Formula  Case  Functional  Remark  Result
isolated neutral Li–In atom pair  zero of energy at infinitely separated atoms, lowest electronic state obtained  scalar-relativistic PBE0  not checked against measurements  interaction energy (1.4 Å apart) 7.362 eV; interaction energy (1.5 Å apart) 5.174 eV; interaction energy (1.6 Å apart) 3.610 eV; interaction energy (1.8 Å apart) 1.670 eV; interaction energy (2 Å apart) 0.563 eV; interaction energy (2.2 Å apart) -0.181 eV
isolated neutral B–V atom pair  zero of energy at infinitely separated atoms, lowest electronic state obtained  scalar-relativistic ωB97M-V  not checked against measurements  interaction energy (0.1 Å apart) 8468.6 eV; interaction energy (0.125 Å apart) 5947.7 eV; interaction energy (0.15 Å apart) 4388.0 eV; interaction energy (0.2 Å apart) 2588.9 eV; interaction energy (0.25 Å apart) 1623.0 eV; interaction energy (0.3 Å apart) 1067.0 eV
isolated neutral Cl–Ni atom pair  zero of energy at infinitely separated atoms, lowest electronic state obtained  scalar-relativistic Hartree-Fock  not checked against measurements  interaction energy (1.8 Å apart) -0.509 eV
isolated neutral K–Nb atom pair  zero of energy at infinitely separated atoms, lowest electronic state obtained  scalar-relativistic CCSD(T)  not checked against measurements  interaction energy (1.4 Å apart) 26.87 eV; interaction energy (1.5 Å apart) 18.20 eV; interaction energy (1.6 Å apart) 12.24 eV; interaction energy (1.8 Å apart) 5.409 eV
isolated neutral Sc–Nb atom pair  zero of energy at infinitely separated atoms, lowest electronic state obtained  scalar-relativistic LDA  not checked against measurements  interaction energy (0.25 Å apart) 9046.5 eV; interaction energy (0.3 Å apart) 5989.3 eV; interaction energy (0.35 Å apart) 4103.6 eV; interaction energy (0.4 Å apart) 2829.1 eV; interaction energy (0.45 Å apart) 2021.7 eV; interaction energy (0.5 Å apart) 1488.3 eV
isolated neutral Tc–Ir atom pair  zero of energy at infinitely separated atoms, lowest electronic state obtained  scalar-relativistic CCSD(T)  not checked against measurements; lacks spin-orbit coupling, which matters here; less sure, as one determinant describes the pair poorly  interaction energy (1.8 Å apart) -0.175 eV
isolated neutral B–N atom pair  zero of energy at infinitely separated atoms, lowest electronic state obtained  scalar-relativistic MP2  not checked against measurements  interaction energy (0.7 Å apart) 35.51 eV; interaction energy (0.8 Å apart) 16.74 eV; interaction energy (0.9 Å apart) 6.011 eV; interaction energy (1 Å apart) 0.196 eV
an isolated pair of neutral Pd and W atoms  lowest electronic state found, relative to the separate atoms  scalar-relativistic Hartree-Fock  not checked against measurements; lacks spin-orbit coupling, which matters here  interaction energy (1.1 Å apart) 147.1 eV; interaction energy (1.2 Å apart) 91.69 eV; interaction energy (1.3 Å apart) 57.92 eV; interaction energy (1.4 Å apart) 36.87 eV; interaction energy (1.5 Å apart) 23.85 eV; interaction energy (1.6 Å apart) 15.59 eV
isolated neutral Ni–Ge atom pair  zero of energy at infinitely separated atoms, lowest electronic state obtained  scalar-relativistic CCSD(T)  not checked against measurements  interaction energy (0.25 Å apart) 9279.0 eV; interaction energy (0.7 Å apart) 452.8 eV; interaction energy (0.8 Å apart) 268.4 eV; interaction energy (0.9 Å apart) 161.3 eV; interaction energy (1.1 Å apart) 56.74 eV; interaction energy (1.2 Å apart) 33.86 eV
isolated neutral Y–Cd atom pair  zero of energy at infinitely separated atoms, lowest electronic state obtained  scalar-relativistic r²SCAN  not checked against measurements  interaction energy (0.7 Å apart) 938.0 eV; interaction energy (0.8 Å apart) 562.3 eV; interaction energy (0.9 Å apart) 341.2 eV; interaction energy (1 Å apart) 214.0 eV; interaction energy (1.1 Å apart) 138.6 eV; interaction energy (1.2 Å apart) 92.06 eV
isolated neutral Li–Mg atom pair  zero of energy at infinitely separated atoms, lowest electronic state obtained  scalar-relativistic Hartree-Fock  not checked against measurements  interaction energy (2 Å apart) 1.731 eV; interaction energy (2.2 Å apart) 0.995 eV; interaction energy (2.4 Å apart) 0.522 eV; interaction energy (2.6 Å apart) 0.245 eV
isolated neutral N–Br atom pair  zero of energy at infinitely separated atoms, lowest electronic state obtained  scalar-relativistic MP2  not checked against measurements; less sure, as one determinant describes the pair poorly  interaction energy (0.3 Å apart) 2067.4 eV; interaction energy (0.35 Å apart) 1414.0 eV
an isolated pair of neutral Mg and Pd atoms  lowest electronic state found, relative to the separate atoms  scalar-relativistic r²SCAN  not checked against measurements  interaction energy (0.2 Å apart) 10062.1 eV; interaction energy (0.25 Å apart) 6172.3 eV; interaction energy (0.3 Å apart) 4045.0 eV; interaction energy (0.35 Å apart) 2808.0 eV; interaction energy (0.4 Å apart) 2017.7 eV; interaction energy (0.45 Å apart) 1455.7 eV
isolated neutral Nb–Os atom pair  zero of energy at infinitely separated atoms, lowest electronic state obtained  scalar-relativistic ωB97M-V  not checked against measurements; lacks spin-orbit coupling, which matters here  interaction energy (1.8 Å apart) -2.424 eV; interaction energy (2 Å apart) -3.600 eV
an isolated pair of neutral Be and Rh atoms  lowest electronic state found, relative to the separate atoms  scalar-relativistic MP2  not checked against measurements  interaction energy (1.5 Å apart) -0.910 eV; interaction energy (1.6 Å apart) -1.998 eV
isolated neutral Al–Kr atom pair  zero of energy at infinitely separated atoms, lowest electronic state obtained  scalar-relativistic LDA  not checked against measurements  interaction energy (3 Å apart) -0.102 eV; interaction energy (3.25 Å apart) -0.118 eV
isolated neutral He–Os atom pair  zero of energy at infinitely separated atoms, lowest electronic state obtained  scalar-relativistic r²SCAN  not checked against measurements; lacks spin-orbit coupling, which matters here  interaction energy (0.6 Å apart) 141.3 eV; interaction energy (0.7 Å apart) 81.94 eV; interaction energy (0.8 Å apart) 48.79 eV; interaction energy (0.9 Å apart) 29.31 eV; interaction energy (1 Å apart) 17.59 eV; interaction energy (1.1 Å apart) 10.53 eV
isolated neutral Li–Mn atom pair  zero of energy at infinitely separated atoms, lowest electronic state obtained  scalar-relativistic r²SCAN  not checked against measurements  interaction energy (1.3 Å apart) 5.605 eV; interaction energy (1.4 Å apart) 4.078 eV; interaction energy (1.5 Å apart) 2.971 eV; interaction energy (1.6 Å apart) 2.127 eV; interaction energy (1.8 Å apart) 0.961 eV; interaction energy (2 Å apart) 0.279 eV
an isolated pair of neutral In and Hg atoms  lowest electronic state found, relative to the separate atoms  scalar-relativistic LDA  not checked against measurements  interaction energy (0.9 Å apart) 511.1 eV; interaction energy (1 Å apart) 325.9 eV; interaction energy (1.1 Å apart) 211.6 eV; interaction energy (1.2 Å apart) 139.3 eV; interaction energy (1.3 Å apart) 90.87 eV; interaction energy (1.4 Å apart) 59.46 eV
isolated neutral Al–Hf atom pair  zero of energy at infinitely separated atoms, lowest electronic state obtained  scalar-relativistic MP2  not checked against measurements; lacks spin-orbit coupling, which matters here  interaction energy (0.9 Å apart) 173.2 eV; interaction energy (1 Å apart) 113.5 eV; interaction energy (1.1 Å apart) 74.27 eV; interaction energy (1.2 Å apart) 48.42 eV; interaction energy (1.3 Å apart) 31.78 eV; interaction energy (1.4 Å apart) 20.91 eV
isolated neutral Se–Zr atom pair  zero of energy at infinitely separated atoms, lowest electronic state obtained  scalar-relativistic r²SCAN  not checked against measurements; r2SCAN's free Zr atom has a configuration that isn't the lowest in CCSD(T)  interaction energy (1.6 Å apart) 10.43 eV; interaction energy (1.8 Å apart) 0.748 eV; interaction energy (2 Å apart) -3.506 eV; interaction energy (2.2 Å apart) -5.001 eV
an isolated pair of neutral C and Cs atoms  lowest electronic state found, relative to the separate atoms  scalar-relativistic ωB97M-V  not checked against measurements  interaction energy (1 Å apart) 69.84 eV; interaction energy (1.1 Å apart) 44.73 eV; interaction energy (1.2 Å apart) 28.31 eV; interaction energy (1.3 Å apart) 17.79 eV; interaction energy (1.4 Å apart) 11.10 eV; interaction energy (1.5 Å apart) 6.850 eV
isolated neutral Al–In atom pair  zero of energy at infinitely separated atoms, lowest electronic state obtained  scalar-relativistic CCSD(T)  not checked against measurements  interaction energy (0.5 Å apart) 1201.6 eV; interaction energy (0.6 Å apart) 693.3 eV; interaction energy (0.7 Å apart) 429.6 eV; interaction energy (0.8 Å apart) 274.8 eV; interaction energy (0.9 Å apart) 170.8 eV; interaction energy (1 Å apart) 107.0 eV
isolated neutral Na–Se atom pair  zero of energy at infinitely separated atoms, lowest electronic state obtained  scalar-relativistic LDA  not checked against measurements  interaction energy (1.1 Å apart) 37.92 eV; interaction energy (1.2 Å apart) 25.26 eV; interaction energy (1.3 Å apart) 17.05 eV; interaction energy (1.4 Å apart) 11.42 eV; interaction energy (1.5 Å apart) 7.389 eV; interaction energy (1.6 Å apart) 4.444 eV